Simulation summary

WB(001) [I41/amd] grown on MoS2(0001) [R3m] / r2SCAN+rVV10 (remark: this method failed a lab check: work of separation) / work of separation 0.810 J m⁻²
K(110)–polar orthorhombic hafnia-type HfO2(100) interface / r2SCAN+rVV10 (remark: this method failed a lab check: a work of adhesion's change between two substrates) / work of separation 0.630 J m⁻² / adhesion work (no more than twice the surface energy of the metal) 0.265 J m⁻² / contact angle (CA) 0 degrees
Na2O(110) [Fm-3m] on SrBi2Ta2O9(100) [Cmc21], lattice match 2 / r2SCAN+rVV10 with HSE06 band edges / hole barrier from the film into the substrate 0.655 eV / electron barrier from the substrate into the film 0.512 eV
ZrN(100) [Fm-3m] contact to Ga2AsP(100) [P-4m2] [zincblende (110)] / r2SCAN+rVV10 with HSE06 band edges (remark: this method failed a lab check: a barrier's change between two metals on one substrate) / φBn 1.19 eV / φBp 0.574 eV